* (0001)-oriented wurtzite AlN between shorted (111)-oriented molybdenum electrodes, 8 cation planes thick, bcc Mo strained to fit the film, abrupt single-domain model: PBEsol with a finer k-mesh on r²SCAN+rVV10 geometries (remark: the same calculation in HSE06 missed its lab check; an electrode reconstructed) EC − EF at the interface that the polarisation points away from 2.34 eV, electron barrier height for polarization directed toward the interface 2.33 eV, hole barrier Φh at the interface with negative bound polarization charge 1.88 eV, Φp (P pointing toward the interface) 1.89 eV
* CH2-bridged OSG (SiCOH) with CH2 at 25% of the bridging sites (modeled as Si32C16O48H32), reaction Si-C + NH3 → Si-NH2 + H-C of one molecule with one Si-C bond, at one 1.87 Å bond picked as typical, with the attacked Si bonded to 2 O and 2 C, and the leaving C to 2 H and 2 Si at angles of 108°, 108° and 120° to the bond: r²SCAN+rVV10 (remark: the glass is a bond-switching model) zero-point correction ΔE_ZPE for the intact molecule adjacent to the bond before reaction (vs. isolated molecule and pristine glass) 0.08 eV, ZPE of the transition state minus that of the free gas and the empty glass -0.03 eV, zero-point contribution to the energy of reaction (referenced to the isolated molecule and pristine glass) 0.10 eV
* aqueous cleavage of the Si-N bond of Si(NH2)2(OH)-NHSiH3 (a cluster model of silicon nitride) by HO2⁻ (keeping its O-O bond), 3 further explicit waters, etchant at 1 mol/L, associative path: ωB97M-V/C-PCM//B3LYP-D4 (remark: this method missed its lab check; in ωB97M-V/SMD it lies below a neighboring minimum, so is no barrier from that side) G(TS2) − G(separated reactants) for H transfer at 25 °C 38.7 kJ/mol
* Al(CH3)3* dissociation to Al(CH3)2* + CH3* on the Al termination of θ-CuAl2(001) at a precoverage of 21.9 Cu atoms nm⁻², 1.46 nm² cell: RPBE//rev-vdW-DF2 (remark: the layer has a lower arrangement that the search missed; the barrier may be too high, as the path starts above the reactants' lowest state; the surface itself rearranges; counts from the reactant's rearranged layer; the top may be too high, as its layer is in a higher form than the reactant's; the layer is metastable) ETS − E(gas-phase reactant) 0.36 eV, ΔETS relative to the clean surface (gas-phase reference for both) 0.28 eV
* an O vacancy near the interface of amorphous Al2O3 on amorphous InGa3Zn2O8, 1.2 Å into the amorphous Al2O3 from interface 1, total charge 0, reaction: the O vacancy + H2 → 2 H on its cations: r²SCAN + harmonic transition-state theory (remark: one path at one site in one model; the products have a lower arrangement; only H's modes are counted; no tunnelling; not checked against measurements) deuterium kinetic isotope effect (kH/kD) for the backward reaction at 125 °C 1.2, deuterium kinetic isotope effect (kH/kD) for the backward reaction at 400 °C 1.2
* SrIn (space group Fdd2, no. 43), r2SCAN structure, axes c < a < b: PBEsol + Boltzmann transport with a constant mean free path (remark: the same calculation in r2SCAN missed its lab check; so anisotropic that a polycrystal's value can lie far from the mean) single-band carrier concentration at 295 K from the absolute value of the mean RH 0.289 ×10²² cm⁻³, Hall mobility at 295 K normalized to a 1 nm mean free path 2.79 cm2/V·s
* hydroxylated α-Al2O3(0001), with 15.3 bridging OH per nm², after adsorbing 1.5 HF per nm², reaction HF(g) → HF(surface, split or whole), 1.37 nm² cell: HSE06//r²SCAN+rVV10 (remark: not checked against measurements; a rebuilt layer, which a real surface needn't reach) avg. reaction energy, zero to current coverage -1.20 eV, ΔEr averaged over the coverage interval starting at 0.7 nm⁻² and ending at this coverage -1.20 eV
* the gas-phase ion-pair formation e⁻ + TaO(OMe)2 → TaO(OMe)⁺ + OCH3⁻ + e⁻: ωB97M-V//ωB97X-D3(BJ) (remark: not checked against measurements) minimum energy thermochemically required for the reaction at 0 K 10.84 eV
* exchange equilibrium [SiF5(OH)]^2- + HF <=> [SiF6]^2- + H2O in aqueous medium: DLPNO-CCSD(T)/CBS//B3LYP-D4 plus ωB97M-V/SMD solvation with no outer waters (remark: not checked against measurements, and ωB97M-V/SMD's mean absolute error on binding constants is 8.1 log units) log K at 25 °C 11.4
* amorphous InGaZnO4 of low density (5.53 g/cm³), O atom (neighbours Ga at 1.85 Å (which has 4 O), Zn at 1.90 Å (5 O), Zn at 1.92 Å (3 O); 2.61 Å from the defect) at an O vacancy holding two H (charge +1; as two H on metals; the missing O was bonded to 1 Ga and 2 Zn; nearest metals Zn at 1.8 Å, Ga at 2.2 Å, Zn at 2.5 Å, Zn at 3.3 Å and Ga at 3.7 Å): DFT-r2SCAN (remark: a learned potential made the glass; the structure isn't a minimum in HSE06; this form is never the stable one in HSE06) s-projected atomic spin population (PAW sphere) 0.003 electrons, p-projected spin density integrated over the atomic PAW sphere 0.123 electrons
* Ti adsorbed on the Al-terminated γ-TiAl(110) surface: rev-vdW-DF2 shortest Ti(adsorbate)–Ti(surface) bond length 2.43 angstrom, closest Ti(ads)–Al(surf) contact 2.74 angstrom
* the gas-phase reaction ZrH4 + H2S → ZrH3(SH) + H2: CCSD(T)//PBE0-D3(BJ) (remark: not checked against measurements) ΔrH(298 K) -146.4 kJ/mol
* aqueous cleavage of the Si-Si bond of SiH2(OH)-SiH2PH2 (a cluster model of phosphorus-doped silicon) by HF2⁻, 3 further explicit waters, etchant at 1 mol/L, associative path: LC-ωPBE-D3(BJ)/SMD//B3LYP-D4 (remark: this method missed its lab check) overall free-energy barrier ΔG‡ (25 °C, largest climb from the reactants or any earlier minimum) 88.0 kJ/mol, log10 of the Eyring rate constant per bond (s⁻¹) at 25 °C and 1 M etchant -2.6
* monolayer MoS2, after adsorbing 1.4 H per nm², 1.40 nm² cell: HSE06//r²SCAN+rVV10 vacuum-level shift ΔE_vac from the unmodified surface, with the slab-interior potential as reference -0.34 eV
* the reaction Si(CH3)2(N(C(CH3)(NCH3))(CH3))* → Me-amd* + Si(CH3)2* on Cu(111), Me-amd: N,N'-dimethylacetamidinate: r²SCAN+rVV10//rev-vdW-DF2 (remark: the same calculation in rev-vdW-DF2 missed its lab check) Ea from the adsorbed reactant 0.66 eV
* α-quartz silica (space group P3_221, no. 154), As–F complex (As_Si–F_O), charge +1, spin 1/2, about C1 symmetry, nucleus: O with 1 Si at 1.66 Å and 1 As at 1.72 Å, 1.72 Å from the atom with the most spin: r²SCAN on HSE06 geometries (remark: this charge is never the stable one) quadrupolar coupling constant χ of oxygen-17 -7.39 MHz, Voronoi spin population of the atom 0.137 electrons
* c-silicon, interstitial Al atom (Al_i), in its lowest form at each charge: DFT-HSE06 V_rel (q = +2, EF = VBM) 12.4 Å^3, relaxation volume at charge +2, Fermi level at the bottom of the conduction band 6.7 Å^3, dΔE_f/dε for (001) in-plane biaxial strain (positive in tension), q = +2, εF = 0 at the VBM -95 meV/%, ∂E_form/∂ε for [110] uniaxial loading with free lateral relaxation, tensile strain positive, charge +2, Fermi energy at the VBM -45 meV/%
* Pt2Si (diplatinum silicide) (space group I4/mmm, no. 139), (112) face, axes: 4.0 × 4.0 × 6.0 Å: r²SCAN+rVV10//rev-vdW-DF2 (remark: not checked against measurements) surface energy 1.83 J m⁻²
* fluorine incorporated in place of oxygen in an amorphous oxide of In, Ga and Zn in the atomic ratio 10:1:1, at an O site originally bonded to Ga at 1.83 Å, Zn at 1.94 Å, In at 2.13 Å, Fermi level at the conduction band minimum, against ½F2 and ½O2: DFT-r2SCAN (remark: a learned potential made the glass; not checked against measurements; one site in one model; may include the glass's own relaxation) defect formation energy, q = +1 -1.87 eV
* hydroxylated ZrO2(-111) in the monoclinic phase, with 4.5 bridging OH/nm², tricarbonyl(trimethylenemethane)ruthenium adsorbed on a full inhibitor layer of butanal (bound by butanal + H* → C4H9O*; 3.0 per nm²), 1.33 nm² cell: r²SCAN+rVV10 closest approach of the molecule's O to any inhibitor H atom 2.44 angstrom, elevation of the precursor's Ru above the highest non-hydrogen atom of the undisturbed layer 0.9 angstrom, net Bader charge of the adsorbed molecule -0.02 e
* clean W(110) surface, reaction CoCp(CO)2 → C7H4CoO2* + H* (by C-H scission; CoCp(CO)2 = dicarbonyl(cyclopentadienyl)cobalt), 1.13 nm² cell, gas at 10 Pa: transition-state theory on r²SCAN+rVV10 (remark: this method missed its lab check on sticking probabilities; the adsorbed molecule has a nearly broken bond; with estimated vibrations) log₁₀ of the Arrhenius prefactor for the surface reaction starting from the adsorbed state, in s⁻¹, at 250 °C 13.6, log10 of the forward rate constant from the adsorbed state (s⁻¹) at 250 °C 3.6
* fifth intermediate in the aqueous cleavage of the Si-N bond of Si(NH2)3-NHSiH3 (a cluster model of silicon nitride) by HF with H3O⁺, 3 further explicit waters, etchant at 1 mol/L, its parts already together, associative path; at this point: adduct: B3LYP-D4/C-PCM distance between the central Si and the leaving N 2.003 angstrom
* near-interface oxygen vacancy in a-HfO2/a-In3GaZn2O8, 0.1 Å into the amorphous HfO2 from interface 1, total charge +2, reaction: H in the O vacancy + H on a nearby anion → the vacancy + H2: HISS (remark: one path at one site in one model; not checked against measurements) forward energy barrier 0.61 eV
* gaseous FeF2(CO)3, name: tricarbonyldifluoroiron: ωB97X-D3(BJ) zero point energy (ZPE) 0.644 eV
* CO* adlayer on ε-TaN(10-11) (N termination), 1.12 nm² cell: rev-vdW-DF2 (remark: not checked against measurements; the surface itself rearranges; at best metastable in rev-vdW-DF2; a forced packing, past saturation) coverage-averaged adsorption energy at 15.2/nm², per adsorbate, negative when stable -0.50 eV
* amorphous Ga-Zn mixed oxide with a molar Ga-to-Zn ratio of 5:1, Ga atom (with a share of the trapped electrons; neighbours O at 1.87, 1.90 and 1.92 Å; nearest metal Ga at 2.47 Å; 3.35 Å from the defect) at interstitial H (charge -1; as a hydroxyl; nearest metals Ga at 2.4 Å, Ga at 2.4 Å, Zn at 2.9 Å, Ga at 2.9 Å and Ga at 3.3 Å): DFT-r2SCAN (remark: not checked against measurements; a learned potential made the glass; metals trap two of the electrons, and in HSE06 such forms are almost never as stable as charge +1; without the cell's charged background, about 0.2 eV higher per unit of positive charge; with the core hole its sign may differ) initial-state contribution to the Ga 1s binding energy shift from the average over Ga atoms in the defect-free film -0.05 eV, initial-state gallium 1s core-electron binding energy minus that of the same atom without the defect -0.20 eV
* ZrO2 (polar orthorhombic, Pca2_1) co-doped with La on 12.5% and Ti on 6.25% of cation sites, with charge-compensating vacancies on 3.12% of the O sublattice, stress-free, one quasi-random Zr26La4Ti2O62 cell, single domain, axis 1 the long one and 3 along the polarization as counted from fluorite: DFT-HSE06 (remark: not checked against measurements; the polar phase is strongly distorted) piezoelectric charge coefficient (d31) 8.4 pm/V, piezoelectric charge coefficient (d32) -6.6 pm/V, piezoelectric charge coefficient (d15) 9.4 pm/V, piezoelectric charge coefficient (d24) 71.6 pm/V
* isolated neutral Ca–Ru atom pair, lowest electronic state found: scalar-relativistic r²SCAN energy gap between the two lowest electronic configurations found at 0.25 Å 0.46 eV, energy gap between the two lowest electronic configurations found at 0.3 Å 0.11 eV, energy gap between the two lowest electronic configurations found at 0.35 Å 0.86 eV, energy gap between the two lowest electronic configurations found at 1.6 Å 0.72 eV, energy gap between the two lowest electronic configurations found at 1.8 Å 0.30 eV, energy gap between the two lowest electronic configurations found at 2 Å 0.62 eV
* single Sc adatom on a free-standing pristine 1H-MoTe2 monolayer, at the transition state for passing through: r²SCAN+rVV10 energy cost of deforming the sheet 3.69 eV
* H3PO4-promoted Si–N bond cleavage by H2O in aqueous solution at a SiH-NH corner of the silicon nitride model cage Si4(NH)6 (H on the other corners), 3 further explicit waters, etchant at 1 mol/L, associative path: ωB97M-V/C-PCM//B3LYP-D4 (remark: this method missed its lab check; in ωB97M-V/SMD it lies below a neighboring minimum, so is no barrier from that side) relative Gibbs energy of TS2 (Si-N cleavage and H transfer, 25 °C, separated reactants = 0) 2.0 kJ/mol
* gas-phase dissociation iPrOH → (CH3)2COH + H, parent molecule: isopropanol: PBE0-D3(BJ)//ωB97X-D3(BJ) (remark: not checked against measurements) energy required to break the bond at T = 0 K 3.75 eV
* the gas-phase dissociative electron attachment e⁻ + Rh(allyl)(CO)2 → Rh(allyl)(CO)⁻ + CO: B2GP-PLYP-D3(BJ)//ωB97X-D3(BJ) (remark: not checked against measurements) minimum energy thermochemically required for the reaction at 0 K 1.09 eV